{"formula": "Hg3CdSe2Te2", "sg": "Pmm2", "xc": "hybrid DFT (HSE06)", "calculated energy gap [eV]": 0.22}